Formula	Space group	Theory	Remark	Result
AuAgCuZn	No. 216	PET-OMat-S (machine-learned potential)	-	shear modulus (Hill average) 17.10 GPa; Young's modulus (Hill average) 48.83 GPa; elastic constant C11 113.3 GPa; elastic constant C12 111.9 GPa; elastic constant C44 53.53 GPa; Poisson's ratio (Hill average) 0.428
MgPb3Ga4O10	No. 1	SevenNet-0 (machine-learned potential)	-	shear modulus (Hill average) 25.05 GPa; Young's modulus (Hill average) 64.98 GPa; Poisson's ratio (Hill average) 0.297; longitudinal speed of sound in a polycrystal 3.645 km/s; transverse speed of sound in a polycrystal 1.958 km/s; elastic Debye temperature 262.1 K
Ti4Cd3	No. 191	SevenNet-0 (machine-learned potential)	-	shear modulus (Hill average) 34.30 GPa; Young's modulus (Hill average) 92.74 GPa; elastic constant C11 191.5 GPa; elastic constant C12 112.5 GPa; elastic constant C13 59.72 GPa; elastic constant C33 131.7 GPa
ordered Cd0.4Hg0.4Zn0.2S	No. 160	GGA-PBEsol	-	shear modulus (Hill average) 18.37 GPa; Young's modulus (Hill average) 50.22 GPa; elastic constant C11 89.81 GPa; elastic constant C12 48.07 GPa; elastic constant C13 46.28 GPa
ZrTiPbO2	Cmcm	GGA-PBEsol	doubtful	shear modulus (Hill average) 44.82 GPa; Young's modulus (Hill average) 114.4 GPa; highest zone-centre vibration of the computed cell 569.8 cm⁻¹; energy of mixing from Zr2PbO2 and Ti2PbO2 in the I4/mmm structure 14.41 meV/atom; Poisson's ratio (Hill average) 0.276; longitudinal speed of sound in a polycrystal 4.182 km/s
Sn2GeSe2S	No. 8	PET-MAD-S 1.6 (machine-learned potential)	doubtful: it relaxed to a cell whose proportions differ from the given one's by over 8%	shear modulus (Hill average) 16.36 GPa; Young's modulus (Hill average) 41.15 GPa; highest zone-centre vibration of the computed cell 240.2 cm⁻¹; Poisson's ratio (Hill average) 0.258; longitudinal speed of sound in a polycrystal 3.077 km/s; transverse speed of sound in a polycrystal 1.758 km/s
Ga4Te3SSe2	Cm	PET-OMat-S (machine-learned potential)	-	shear modulus (Hill average) 10.96 GPa; Young's modulus (Hill average) 27.93 GPa; highest zone-centre vibration of the computed cell 316.8 cm⁻¹; Poisson's ratio (Hill average) 0.274; longitudinal speed of sound in a polycrystal 2.877 km/s; transverse speed of sound in a polycrystal 1.606 km/s
RbCdSbF6	No. 149	GGA-PBEsol	-	shear modulus (Hill average) 5.45 GPa; Young's modulus (Hill average) 15.19 GPa; elastic constant C11 44.85 GPa; elastic constant C12 39.32 GPa; elastic constant C13 16.27 GPa
BeCuAgSiS4	No. 82	MACE-MPA-0 (machine-learned potential)	-	shear modulus (Hill average) 26.38 GPa; Young's modulus (Hill average) 70.62 GPa; highest zone-centre vibration of the computed cell 500.4 cm⁻¹; energy of mixing from BeCu2SiS4 and BeAg2SiS4 in the I-42m structure 21.63 meV/atom; Poisson's ratio (Hill average) 0.338; longitudinal speed of sound in a polycrystal 5.309 km/s
ZrNb2Mo3	No. 123	PET-OMAD-S (machine-learned potential)	-	shear modulus (Hill average) 41.36 GPa; Young's modulus (Hill average) 115.0 GPa; elastic constant C11 269.1 GPa; elastic constant C12 132.4 GPa; elastic constant C13 125.1 GPa; elastic constant C33 261.5 GPa
MnCuPtAu	No. 47	PET-OMat-S (machine-learned potential)	-	shear modulus (Hill average) 58.31 GPa; Young's modulus (Hill average) 155.3 GPa; highest zone-centre vibration of the computed cell 227.7 cm⁻¹; Poisson's ratio (Hill average) 0.332; longitudinal speed of sound in a polycrystal 4.045 km/s; transverse speed of sound in a polycrystal 2.028 km/s
Ag2Cu2TiS4	No. 121	PET-MAD-S 1.6 (machine-learned potential)	-	shear modulus (Hill average) 20.63 GPa; Young's modulus (Hill average) 55.74 GPa; elastic constant C11 100.6 GPa; elastic constant C12 39.52 GPa; elastic constant C13 48.17 GPa; elastic constant C33 88.38 GPa
ordered Na0.75Li0.25HSe	No. 1	PET-MAD-S 1.6+D3(BJ) (machine-learned potential)	doubtful	shear modulus (Hill average) 3.45 GPa; Young's modulus (Hill average) 9.52 GPa; highest zone-centre vibration of the computed cell 2383 cm⁻¹; Poisson's ratio (Hill average) 0.379; longitudinal speed of sound in a polycrystal 2.664 km/s; transverse speed of sound in a polycrystal 1.176 km/s
TiWC	No. 109	SevenNet-l3i5 (machine-learned potential)	doubtful: it relaxed to a cell whose proportions differ from the given one's by over 8%	shear modulus (Hill average) 74.49 GPa; Young's modulus (Hill average) 201.2 GPa; elastic constant C11 339.8 GPa; elastic constant C12 150.6 GPa; elastic constant C13 186.6 GPa; elastic constant C33 293.6 GPa
HfPtSi	No. 216	PET-MAD-S 1.6 (machine-learned potential)	-	shear modulus (Hill average) 67.31 GPa; Young's modulus (Hill average) 178.9 GPa; elastic constant C11 245.4 GPa; elastic constant C12 138.2 GPa; elastic constant C44 78.38 GPa; Poisson's ratio (Hill average) 0.329
ZnSc2O	No. 160	MACE-MPA-0 (machine-learned potential)	-	shear modulus (Hill average) 57.83 GPa; Young's modulus (Hill average) 148.2 GPa; elastic constant C11 215.9 GPa; elastic constant C12 91.45 GPa; elastic constant C13 52.73 GPa; elastic constant C33 195.6 GPa
ScZnGaGe	Pmmm	MACE-MPA-0 (machine-learned potential)	-	shear modulus (Hill average) 43.49 GPa; Young's modulus (Hill average) 110.9 GPa; Poisson's ratio (Hill average) 0.276; longitudinal speed of sound in a polycrystal 4.778 km/s; transverse speed of sound in a polycrystal 2.660 km/s; elastic Debye temperature 342.5 K
GaAlPSb	Pmc21	PET-OMAD-S (machine-learned potential)	-	shear modulus (Hill average) 33.08 GPa; Young's modulus (Hill average) 84.36 GPa; Poisson's ratio (Hill average) 0.275; Vickers hardness (empirical estimate) 4.996 GPa; longitudinal speed of sound in a polycrystal 4.990 km/s; transverse speed of sound in a polycrystal 2.780 km/s
ScNb2B6	No. 191	PET-OMAD-S (machine-learned potential)	-	shear modulus (Hill average) 200.5 GPa; Young's modulus (Hill average) 468.1 GPa; elastic constant C11 540.2 GPa; elastic constant C12 63.05 GPa; elastic constant C13 147.8 GPa; elastic constant C33 335.5 GPa
ordered CdSn0.5Si0.5P2	No. 82	PET-OMat-S (machine-learned potential)	-	shear modulus (Hill average) 32.86 GPa; Young's modulus (Hill average) 83.97 GPa; elastic constant C11 93.60 GPa; elastic constant C12 45.62 GPa; elastic constant C13 50.06 GPa; elastic constant C33 87.75 GPa
Al6P2AsSb3	P3m1	PET-OMAD-S (machine-learned potential)	-	shear modulus (Hill average) 30.50 GPa; Young's modulus (Hill average) 78.58 GPa; elastic constant C11 102.2 GPa; elastic constant C12 44.24 GPa; elastic constant C13 34.76 GPa; elastic constant C33 125.6 GPa
Hg3Mn3Se4Te2	No. 156	MACE-MPA-0 (machine-learned potential)	not the ground state	shear modulus (Hill average) 12.81 GPa; Young's modulus (Hill average) 34.66 GPa; elastic constant C11 59.96 GPa; elastic constant C12 31.19 GPa; elastic constant C13 26.67 GPa; elastic constant C33 64.51 GPa
B5N3PAs	Imm2	GGA-PBEsol	-	shear modulus (Hill average) 215.3 GPa; Young's modulus (Hill average) 501.4 GPa; Poisson's ratio (Hill average) 0.164; Vickers hardness (empirical estimate) 32.51 GPa; longitudinal speed of sound in a polycrystal 11.48 km/s
PbAg2Se2	No. 164	GGA-PBEsol	-	shear modulus (Hill average) 18.27 GPa; Young's modulus (Hill average) 49.93 GPa; elastic constant C11 87.17 GPa; elastic constant C12 50.39 GPa; elastic constant C13 49.55 GPa; elastic constant C33 87.01 GPa
Mn6N	No. 162	SevenNet-l3i5 (machine-learned potential)	-	shear modulus (Hill average) 71.17 GPa; Young's modulus (Hill average) 176.2 GPa; elastic constant C11 206.1 GPa; elastic constant C12 54.43 GPa; elastic constant C13 50.00 GPa; elastic constant C33 299.8 GPa
TiSi2O6	No. 5	GGA-PBEsol	-	shear modulus (Hill average) 23.84 GPa; Young's modulus (Hill average) 50.70 GPa; highest zone-centre vibration of the computed cell 1093 cm⁻¹; energy of mixing from SiO2 and TiO2 in the P3221 structure 5.729 meV/atom; longitudinal speed of sound in a polycrystal 4.521 km/s; transverse speed of sound in a polycrystal 3.086 km/s
SrIn5Pd2	No. 71	SevenNet-0 (machine-learned potential)	-	shear modulus (Hill average) 9.98 GPa; Young's modulus (Hill average) 28.06 GPa; highest zone-centre vibration of the computed cell 177.6 cm⁻¹; Poisson's ratio (Hill average) 0.406; longitudinal speed of sound in a polycrystal 2.920 km/s; transverse speed of sound in a polycrystal 1.162 km/s
BaNiGa	P63/mmc	MACE-MPA-0 (machine-learned potential)	-	shear modulus (Hill average) 10.84 GPa; Young's modulus (Hill average) 29.71 GPa; elastic constant C11 59.81 GPa; elastic constant C12 48.08 GPa; elastic constant C13 22.03 GPa; elastic constant C33 50.49 GPa
HfRu2Si2	No. 139	SevenNet-0 (machine-learned potential)	-	shear modulus (Hill average) 14.85 GPa; Young's modulus (Hill average) 43.27 GPa; elastic constant C11 206.2 GPa; elastic constant C12 125.0 GPa; elastic constant C13 141.8 GPa; elastic constant C33 294.4 GPa
RbAgZnSe2	No. 67	PET-MAD-S 1.6 (machine-learned potential)	-	shear modulus (Hill average) 5.92 GPa; Young's modulus (Hill average) 16.20 GPa; Poisson's ratio (Hill average) 0.369; longitudinal speed of sound in a polycrystal 2.402 km/s; transverse speed of sound in a polycrystal 1.095 km/s; elastic Debye temperature 121.0 K
ScBi3Se4Cl4	No. 8	MACE-MPA-0+D3(BJ) (machine-learned potential)	-	shear modulus (Hill average) 12.76 GPa; Young's modulus (Hill average) 32.99 GPa; highest zone-centre vibration of the computed cell 276.6 cm⁻¹; energy of mixing from BiSeCl and ScSeCl in the P63mc structure 1.264 meV/atom; Poisson's ratio (Hill average) 0.292
CaRh2Zn2B	P4/mmm	PET-OMat-S (machine-learned potential)	-	shear modulus (Hill average) 59.21 GPa; Young's modulus (Hill average) 150.4 GPa; elastic constant C11 267.2 GPa; elastic constant C12 63.50 GPa; elastic constant C13 50.42 GPa; elastic constant C33 154.4 GPa